Simulation summary

rock-salt HgTe (Fm-3m)
functional: TASK
N(E) within ~0.2 eV of EF: 0.569 states/eV per atom
Fermi-surface average of vF: 7.763 10⁵ m/s

Hf2ZrVN4 (Pmmm), under 6 GPa
functional: DFT-PBEsol
remark: doubtful: the run may have ended in a false, metastable or unconverged electronic or spin state
N(E) within ~0.2 eV of EF: 0.476 states/eV per atom
maximum spin magnetic moment on a single atom: 0.000 μ_B